Calculated properties

RuPdNi2Ge4 (space group Pm, No. 6), +1.5% (100) biaxial strain / DFT-PBE / maximum distance from Ru to its first-shell neighbors: 2.581 Å / strain component in the direction normal to (100): -1.675 %
marcasite-type RuSb2 (space group Pnnm), -1.5% biaxial strain in the (100) plane / DFT-PBEsol / maximum distance from Ru to its first-shell neighbors: 2.638 Å / strain component in the direction normal to (100): 1.086 %